Simulation summary

Crystal & Space group & Theory & Result \\
\hline
orthorhombic TaNbRhPt & Pmmm, orthorhombic & r²SCAN & unscreened Drude plasma energy 6.94 eV; minimum unscreened plasma energy over polarizations 6.78 eV; lowest volume plasmon energy Ep 13.61 eV; opaque-surface solar absorptance α_sol 36 %; VLT (10 nm film) 14 %; width of the photon-energy range with hyperbolic dispersion 0.00 eV \\
C14H22N2Sn & Cmcm & r2SCAN+rVV10 & average atomic basin volume of nitrogen from Bader analysis 13.3 Å^3; average atomic basin volume of hydrogen from Bader analysis 6.6 Å^3; average atomic basin volume of tin from Bader analysis 30.4 Å^3; average atomic basin volume of carbon from Bader analysis 9.3 Å^3 \\
tetragonal Ca2Rh3PtSb4 & P-4m2, tetragonal & r²SCAN & width of the photon-energy range with hyperbolic dispersion 0.00 eV; average interband dielectric loss factor ε″ over the 800–2500 nm band 33 \\
tetragonal ZrVSi & I4/mmm, tetragonal & r²SCAN & ε1 at 633 nm 1.2; imaginary permittivity ε″ at 633 nm 23 \\
orthorhombic Cs8Sb2Te & Immm, orthorhombic & r2SCAN+rVV10 & shortest Cs–Te distance 3.78 angstrom; shortest Cs–Sb distance 3.85 angstrom; minimum Cs–Cs interatomic distance 3.87 angstrom \\
tetragonal Zr5Co2Ir & I4/mcm, tetragonal & r²SCAN & maximum ρλ over the transport axes 21.6 ×10⁻¹⁶ Ω m² \\
rhombohedral Li7IrO6 & R3, rhombohedral & r²SCAN & magnitude of ms(Ir) with SOC 0.72 μB \\
orthorhombic SrIn4Ga & Cmcm, orthorhombic & r²SCAN & L* 89; a* (CIELAB colour) 0.00; b* coordinate in CIELAB colour space -1; chroma (C*ab) 1 \\
rocksalt neodymium monosulfide & - & r²SCAN & Nd 5d orbital occupancy per atom 2.2; S 3p orbital occupancy per atom 4.6; DOS-weighted average of E − EF over occupied S 3p states -5.05 eV \\
monoclinic SrHfSi2O7 & P21/c, monoclinic & r²SCAN & Hf 5d orbital occupancy per atom 1.7; occupied Hf 5d band center relative to the valence band maximum -3.27 eV; Si 3p orbital occupancy per atom 0.9; occupied Si 3p band center relative to the valence band maximum -3.99 eV; O 2p orbital occupancy per atom 5.1; occupied O 2p band center relative to the valence band maximum -2.35 eV \\
rhombohedral Ce3UN6 & R-3, rhombohedral & r2SCAN shifted to the HSE06 gap & static refractive index n(0) 3.00; high-frequency dielectric constant 9.02; index of refraction at 589 nm 3.49; double refraction at long wavelengths 0.129; birefringence value (Δn) at λ = 589 nm 0.188; direct absorption edge (α = 1 μm⁻¹) 2.51 eV \\
tetragonal ordered Mg2In0.5Ga0.5 & P4/mmm, tetragonal & r²SCAN & Ga 4p orbital occupancy per atom 3.9; DOS-weighted average of E − EF over occupied Ga 4p states -1.80 eV \\
Fr2RbNiF6 & I4/mmm & HSE06 & theoretical energy gap 3.06 eV \\
Au3SiBi & Pmn21 & r²SCAN & Au 5d contribution to N(EF) in states per eV per Au atom 0.050; Si 3p contribution to N(EF) in states per eV per Si atom 0.20; Bi 6s contribution to N(EF) in states per eV per Bi atom 0.008; Bi 6p contribution to N(EF) in states per eV per Bi atom 0.41 \\
CsLuCuTe3 & P21/m & r2SCAN+rVV10 & DOS-weighted average of E − EF over occupied Cu 3d states -2.40 eV; Te 5s orbital occupancy per atom 1.8; DOS-weighted average of E − EF over occupied Te 5s states -10.60 eV; Te 5p orbital occupancy per atom 4.7; DOS-weighted average of E − EF over occupied Te 5p states -1.99 eV \\
hexagonal Y3Mg3AgAl2 & P-62m, hexagonal & r²SCAN & ε1 at 633 nm -8.7; imaginary permittivity ε″ at 633 nm 23 \\
orthorhombic Sc6CuC4 & Cmcm, orthorhombic & r²SCAN & maximum ρλ over the transport axes 130 ×10⁻¹⁶ Ω m² \\
monoclinic RbK3Cu2P2 & Pm, monoclinic & r2SCAN + SOC & SOC-corrected r2SCAN band gap 1.30 eV \\
hexagonal Pt9Cu3B5 & P-62m, hexagonal & r²SCAN & G 43.6 GPa; elastic modulus 124 GPa; Poisson ratio 0.42; D_calc 15.9 g cm⁻³; bulk modulus of elasticity 247 GPa; A^U 0.47 \\
Mg2Co3Cu & R-3m & r²SCAN & elastic stiffness C11 205 GPa; elastic stiffness C12 89.2 GPa; elastic stiffness C13 54.4 GPa; elastic stiffness C33 197 GPa; elastic stiffness C44 53.7 GPa; elastic stiffness C14 6.8 GPa \\
tetragonal La2ScRh3Sb4 & P-4m2, tetragonal & r²SCAN & density of electronic states at εF 0.44 per eV per atom \\
hexagonal Rb4K2BiAs & P-6m2, hexagonal & r2SCAN+rVV10 & average Bader charge of Rb 0.66 e; average Bader charge of K 0.69 e; average Bader charge of Bi -1.99 e; average Bader charge of As -2.04 e \\
hexagonal C4H12Cl4FeP & P63mc, hexagonal & r2SCAN+rVV10 & shortest C–H distance 1.09 angstrom; shortest C–P distance 1.79 angstrom; shortest Fe–Cl distance 2.20 angstrom \\
cubic YScNiPt & F-43m, cubic & r²SCAN & total DOS at the Fermi energy calculated with SOC 0.60 per eV per atom; atomisation energy per atom including spin-orbit effects 5.25 eV per atom \\
rhombohedral TiV2MoO6 & R3, rhombohedral & r2SCAN+U & main component Vzz of the EFG tensor at Ti 0.46 ×10²¹ V/m²; EFG asymmetry parameter η at the Ti site 0.00; magnitude of the Ti quadrupole coupling constant 2.75 MHz; highest nuclear quadrupole resonance frequency of titanium 0.589 MHz; main component Vzz of the EFG tensor at Mo -0.67 ×10²¹ V/m²; EFG asymmetry parameter η at the Mo site 0.00 \\
LiScPtIn & F-43m & r²SCAN & theoretical energy gap 0.00 eV \\
Ba3Sn2O7 & Cmmm & r2SCAN+rVV10 & m*h,a 1.6 m0; hole effective mass along the b axis 3.4 m0; effective mass of holes in the c direction 5.1 m0 \\
FrCl5 & C2/m & r2SCAN+rVV10 & average atomic basin volume of francium from Bader analysis 42.7 Å^3; average atomic basin volume of chlorine from Bader analysis 28.4 Å^3 \\
monoclinic Cs2PbS2 & P21/c, monoclinic & r2SCAN+rVV10 & main component Vzz of the EFG tensor at Pb 23.2 ×10²¹ V/m²; EFG asymmetry parameter η at the Pb site 0.85 \\
tetragonal Ni4Pd15Pt & P4/mmm, tetragonal & r²SCAN & V/N 14.3 Å³ per atom \\
monoclinic Sc6GaTe5 & C2/m, monoclinic & r2SCAN+rVV10 & Te 5s orbital occupancy per atom 1.7; DOS-weighted average of E − EF over occupied Te 5s states -12.66 eV; Te 5p orbital occupancy per atom 4.7; DOS-weighted average of E − EF over occupied Te 5p states -4.30 eV \\
orthorhombic HfZr2Cu4Si4 & Immm, orthorhombic & r²SCAN & Si 3p orbital occupancy per atom 3.2; DOS-weighted average of E − EF over occupied Si 3p states -4.06 eV \\